DFT results

Cs2AlOHF5 [P2_1/c] was studied in r2SCAN+rVV10, where its shear modulus of elasticity equals 18 GPa and its elastic modulus equals 46 GPa.